Compound & Space group & System & Functional & Remark & Result \\
\hline
GeSb$_2$Te$_4$ (GST-124) & - & neutral Te vacancy (V$_{\mathrm{Te}}$) (next to 6 Sb) in a sheet, simulation box of 28 atoms & GGA-PBE & doubtful & IP 4.61 eV \\
tetragonal Ni$_2$Cu$_3$ & #139 & (110) facet, 7.0 Å thick & r²SCAN & doubtful & electronic density of states near the Fermi level (within about 0.2 eV) 0.872 states/eV per atom \\
skutterudite nickel triphosphide & - & neutral P vacancy (V$_{\mathrm{P}}$), simulation box of 32 atoms & LDA & - & electronic density of states near the Fermi level (within about 0.4 eV) 0.381 states/eV per atom \\
orthorhombic Nb$_2$WVO$_8$ & #35 & (010) facet, 6.8 Å thick & GGA-PBEsol & not the ground state & spin polarization around the Fermi energy -25.59 % \\
orthorhombic TiGeO$_4$ & #65 & (010) facet, 13.0 Å thick & GGA-PBE & - & surface energy γ 0.74 J/m^2 \\
InGaP2 & Pmn21 & (100) surface, 4.0 Å film & PBEsol+D3(BJ) & - & IP 5.47 eV \\
trigonal GaAlNP & #156 & Ga-site Pb (Pb$_{\mathrm{Ga}}$) (next to 4 N), with 25% lead & MS2 & doubtful: the moment doesn't fit the electron count, so bands are partly filled on this k-mesh & net spin magnetization integrated over the cell 0.892 μB; largest local magnetic moment (spin contribution) 0.350 μB \\
rhombohedral TiCrCN & #160 & (11-20) facet, 7.4 Å thick & GGA-PBEsol & not the ground state & electronic density of states near the Fermi level (within about 0.2 eV) 0.601 states/eV per atom; spin polarization around the Fermi energy 10.22 %; largest local magnetic moment (spin contribution) 1.089 μB \\
hcp Pb & P63/mmc & (10-10) surface, 17.9 Å film & GGA-PBEsol & - & electronic density of states near the Fermi level (within about 0.2 eV) 0.575 states/eV per atom \\
rhombohedral InTe (indium(II) telluride) & #160 & 2D slab, 2 ML & HSE06@PBE & - & IP 5.24 eV \\
rhombohedral ordered Cd$_{0.5}$Hg$_{0.5}$S$_{0.5}$Se$_{0.5}$ & #160 & Hg-site In (In$_{\mathrm{Hg}}$), ε$_{biaxial}$ = -1.5%, strain plane (0001) in the ordered-cell basis, doping level 1/7 & GGA-PBEsol & - & substitutional energy -0.36 eV \\
rhombohedral PbCdTe$_2$ & #160 & 2D slab, 2 ML & HSE06@PBE & doubtful: the k-mesh, or the interpolation on it, may be too coarse & electron affinity 4.40 eV \\
SnO (tin(II) oxide) & - & 2D slab & r²SCAN & - & electron affinity 2.27 eV \\
monoclinic ordered MoS$_{1.5}$Se$_{0.5}$ & #10 & 2D slab, 2 ML & PBE+D3(BJ) & - & electron affinity 4.41 eV \\
orthorhombic ordered Hf$_{0.5}$Ti$_{1.5}$N & #38 & Ti-site Sn (Sn$_{\mathrm{Ti}}$) (site 2 of 2), with 16.7% tin & GGA-PBEsol & - & electronic density of states near the Fermi level (within about 0.4 eV) 0.543 states/eV per atom \\
cubic Co$_3$NiSi$_8$ & #221 & neutral Si vacancy (V$_{\mathrm{Si}}$), vs. pure elements, 24 atoms/cell & r²SCAN & - & E$_{form}$ 2.53 eV \\
Cu2WP2Cl2 & - & Ta substituting for W in a sheet, 1 in 4 & PW91 & doubtful: it includes the strain energy of another functional's geometry & substitutional energy -1.00 eV \\
trigonal Hf$_5$NbCN$_5$ & #156 & - & AM05 & - & electronic density of states near the Fermi level (within about 0.4 eV) 0.297 states/eV per atom \\
tetragonal Y$_2$Pd$_2$Pb & #127 & (100) facet, 3.9 Å thick & GGA-PBEsol & doubtful & electronic density of states near the Fermi level (within about 0.2 eV) 0.758 states/eV per atom \\
monoclinic LaYTa$_2$O$_8$ & #3 & - & GGA-PBEsol & - & harmonic average of the effective mass of holes over crystal directions 2.224 mₑ \\
L12 Cu$_3$Pt & - & Cu-site Rh (Rh$_{\mathrm{Cu}}$), substitution level 1/24 & GGA-PBE & - & substitutional energy 0.67 eV \\
orthorhombic YbSi & #63 & neutral O interstitial defect (O$_{\mathrm{i}}$), 32-atom supercell, Si-rich conditions & GGA-PBEsol & - & E$_{form}$ -4.52 eV \\
HfSSe & C2/m & sheet, 5 layers & HSE06@PBE & - & calculated band gap E$_g$ 1.41 eV \\
delta′-Ti2N & I41/amd & (001) surface, 6.6 Å film & GGA-PBEsol & - & surface energy γ 2.13 J/m^2 \\